Simulation summary

## Sr in place of Hf at the 180° domain wall on (010) in polar orthorhombic (Pca21) HfO2, with the tetragonal pattern reversed and the polar layers in register, which is locally Pbca, charge -2, defect at (0, 0, 0) of the non-polar parent's cell, one defect per 53 Å² of wall, wall moving with oxygen crossing the cation plane
HSE06 on r2SCAN+rVV10 geometries results
remark: not checked against measurements; uncorrected for its images' field, which can attract the wall
migration barrier for the domain-wall step through the defect, easier direction: 0.968 eV
harder-direction activation barrier for a domain-wall step across the defect: 1.036 eV
overall DW propagation barrier across the defect site (easier direction): 1.074 eV
ΔE_barrier for the DW to pass the defect, overall, harder direction: 1.184 eV

## otherwise H-covered Ge(110), band of the scissor of PH2 bonded to Ge (one mode per cell) at the reacting site after the step PH3(g) → PH2* + H* (at two bonded surface atoms (bare Ge and bare Ge)), 1.4 nm² cell
r2SCAN+rVV10 results
remark: not checked against measurements; this method's intensities are noisy on Si and Ge, and weak ones by twofold or more; the product may have lower forms
surface-normal component of the infrared intensity per cell: 0.0 km/mol

## gas-phase ion-pair formation e⁻ + V(vinyl)Cl3 → V(vinyl)Cl2⁺ + Cl⁻ + e⁻
PBE0-D3(BJ)//ωB97X-D3(BJ) results
remark: not checked against measurements; a ground state's spin is unsure
thermochemical threshold Eth(0 K): 7.96 eV

## gaseous Ti(C5Me5), name: (pentamethylcyclopentadienyl)titanium
ωB97M-V//ωB97X-D3(BJ) results
remark: not checked against measurements; a ground state's spin is unsure
first vertical ionization energy: 5.12 eV
adiabatic IE: 5.07 eV
vertical EA: 0.47 eV
electron affinity (adiabatic): 0.56 eV
VDE (anion): 0.56 eV

## Ru(0001) (clean surface), reaction MoO2Cl2 → MoO2Cl* + Cl* at a full inhibitor layer of acetylacetone (enol) (bound by Hacac → C5H7O2* + ½ H2; 2.5 per nm²), surface cell area 1.57 nm², p = 10 Pa
transition-state theory on optB88-vdW//r2SCAN+rVV10 results
remark: not checked against measurements; from a constrained structure, not a true saddle; the top may be a constrained point on the way into the layer; with estimated vibrations
log10 of the rate constant from the adsorbed state in s⁻¹ at 400 °C: 9.6

## gas-phase dissociation SnCl2(py)⁻ → SnCl2⁻ + pyridine, py: pyridine
ωB97M-V//ωB97X-D3(BJ) results
remark: not checked against measurements
dissociation energy D_0: 0.42 eV

## gas-phase ion-pair formation e⁻ + ZrCpMe2 → ZrMe2⁺ + Cp⁻ + e⁻
ωB97M-V//ωB97X-D3(BJ) results
remark: not checked against measurements
thermochemical threshold Eth(0 K): 8.96 eV

## fluorinated monoclinic HfO2(-111), with 18.3 F per nm², ligand transfer F* + In(CH3)3 → CH3* + InF(CH3)2, which hands CH3 to a top Hf atom (originally bonded to 5 F and 3 O), 1.31 nm² cell
r2SCAN+rVV10 results
remark: the starting site has a lower form; the surface is metastable, as it has a lower form
net Bader charge on the reacting Hf atom at the saddle point: 2.79 e
net Bader charge on the reacting F atom at the saddle point: -0.74 e
net Bader charge on the reacting In atom at the saddle point: 1.37 e
net Bader charge on the reacting C atom at the saddle point: -0.53 e

## the reaction COH* → OH* + C* on N/Ti-terminated TiN(100)
harmonic transition-state theory on r2SCAN+rVV10//rev-vdW-DF2 results
remark: the same calculation in rev-vdW-DF2 missed its lab check on barriers
log10 of the forward rate constant in s⁻¹ at 200 °C: 10.1
log10 of the forward rate constant in s⁻¹ at 300 °C: 10.5
log10 of the forward rate constant in s⁻¹ at 400 °C: 10.9
log10 of the reverse reaction rate per site in s⁻¹ at unit coverages and 300 °C: 1.5

## gaseous SOCl2
PBE0-D3(BJ) results
molecular dipole: 1.38 D
HOMO level: -8.88 eV
calculated HOMO–LUMO gap: 6.27 eV
zero-point vibrational energy (ZPVE): 18.6 kJ mol⁻¹
absolute entropy at 298 K (standard state): 307 J/(mol K)
strongest IR band position (harmonic): 470 cm⁻¹

## hydroxylated anatase TiO2(001) (4.7 terminal OH nm⁻²), reaction O-Ti(OiPr)3* + O3 → O-Ti(OiPr)2(OCMe2-OOOH)* (oxidant's insertion; following O-H* + Ti(OiPr)4 → O-Ti(OiPr)3* + iPrOH; the grafted Ti is bonded to one O and one OH of the surface), cell cross-section 1.28 nm² parallel to the surface
r2SCAN+rVV10 results
remark: not checked against measurements
reactant adsorption energy (negative if bound): -0.45 eV
E_rxn (product vs. separated reactants): -2.66 eV

## additional N atom in a-WSi2, in one cell, at the most stable site, with nearby atoms Si 1.78, Si 1.80, Si 1.81, W 2.24 Å away, without zero-point energy
r2SCAN meta-GGA results
remark: not checked against measurements; a learned potential made the glass
solution energy per atom at the energetically most favourable site, relative to N2(g): -0.63 eV

## ion-pair process e⁻ + AuCl(C2H4) → [AuCl]⁻ + [C2H4]⁺ + e⁻ (gas phase)
B2GP-PLYP-D3(BJ)//ωB97X-D3(BJ) results
remark: not checked against measurements
thermochemical threshold Eth(0 K): 10.33 eV

## the gas-phase dissociation SOCl2 → SCl2 + O
PBE0-D3(BJ)//ωB97X-D3(BJ) results
remark: not checked against measurements
bond dissociation energy at 0 K: 4.39 eV

## an adatom of O on free-standing monolayer MoS2 (2H) under 2% biaxial tension
HSE06 hybrid DFT results
remark: not checked against measurements
binding energy of the free neutral atom to the sheet (positive if bound): 3.10 eV

## gaseous Zn3(C6H12NO)3(Me)3 (C6H12NO has SMILES CC([O-])=NC(C)(C)C), from the crystal with space group P-1, 2 formula units per primitive cell
rev-vdW-DF2 results
total dipole moment μ_tot: 4.23 D
mean Zn-N bond length: 2.026 Å
mean Zn-O bond length: 2.184 Å
mean Zn-C bond length: 1.954 Å

## a-In–Ga–Zn–O with cation ratio In:Ga:Zn = 1:2:1, O atom (bonded to 1 In and 2 Ga; 3.64 Å from the defect) at an O vacancy (charge 0; the missing O was bonded to 3 In; nearest metals In at 1.8 Å, In at 2.0 Å, In at 2.6 Å, Ga at 3.4 Å and Ga at 4.0 Å)
LAK on r2SCAN geometries results
remark: such values missed their lab check; a learned potential made the glass; includes a lasting rearrangement of the glass
¹⁷O quadrupole coupling C_Q (eQV_zz/h): 4.89 MHz

## the gas-phase dissociative electron attachment e⁻ + Mo(allyl)(CO) → Mo(allyl)⁻ + CO
CCSD(T)//ωB97X-D3(BJ) results
remark: not checked against measurements; some of this molecule's thresholds have a large triples correction; a ground state's spin is unsure
thermochemical threshold Eth(0 K): 0.90 eV

## amorphous Al2O3 with 7.2 OH per nm², tetrakis(dimethylamido)hafnium adsorbed on a full inhibitor layer of aniline (bound by aniline + OH* → C6H6N* + H2O; 4.5 per nm²), 1.11 nm² cell
HSE06-D3(BJ)//r2SCAN+rVV10 results
remark: not checked against measurements; one patch of a glass that a learned potential made; the slab has a lower form
energy change on adsorption of the intact molecule (negative if bound): -0.75 eV

## the gas-phase dissociative electron attachment e⁻ + InCl2(NEt2) → InCl2⁻ + NEt2
B2GP-PLYP-D3(BJ)//ωB97X-D3(BJ) results
remark: not checked against measurements
thermochemical threshold Eth(0 K): -0.91 eV

## NO overlayer on tetragonal MoSi2(112) with Si termination, 1.24 nm² of surface per periodic cell
rev-vdW-DF2 results
electron work function at a surface coverage of 0.8 nm⁻²: 4.79 eV
adsorbate Bader charge, averaged over the adlayer, at 0.8 adsorbates/nm²: -2.24 e

## bare Cu(111) vs. methylated a-SiO2 as a SiOCH model (2.8 nm⁻² Si-CH3, 1.4 nm⁻² OH), initial uptake of bis(ethylcyclopentadienyl)ruthenium after the inhibitor 3-hexyne (100 Pa; a full layer wherever it stays), precursor pressure at the surface 10 Pa
transition-state theory on rev-vdW-DF2//r2SCAN+rVV10 (no better than guessing on published processes) results
remark: this method missed its lab check on sticking probabilities; first steps on ideal surfaces, not a film's selectivity; one patch of a glass that a learned potential made; the slab may have a lower form; this approach missed its lab check on selectivity; uptake on Cu(111) is rough; uptake on SiOCH may be too high
orders of magnitude by which uptake on Cu(111) is faster than on SiOCH at 250 °C: 1.8

## Er-doped m-ZrO2 (P21/c), 6.25 cat% Er, with 1.56% compensating O vacancies, -2% biaxial strain relative to the polar phase's (001) plane, lowest-energy orientation for this phase, one Zr30Er2O63 SQS cell
r2SCAN+rVV10 results
remark: not checked against measurements
shortest axis of the pseudocubic unit cell: 4.974 Å
second-longest pseudocubic lattice parameter: 5.173 Å
largest pseudocubic lattice parameter: 5.393 Å

## FE Hf0.5Zr0.5O2(111) (Pca2_1) between (111)-oriented rhodium plates with no voltage across them, 6 cation planes thick, ordered alloy, fcc Rh strained to fit the film, abrupt single-domain model, polarization counted from cubic fluorite, polarized from bottom to top, with one O vacancy just under cation plane 6 from the bottom (by its place in the cubic fluorite), on a site that is threefold in the bulk, one per 45 Å², neutral cell
LDA on r2SCAN+rVV10 geometries results
remark: not checked against measurements
E_f(vacancy) (vs. O2 at 0 K, uncorrected): 4.76 eV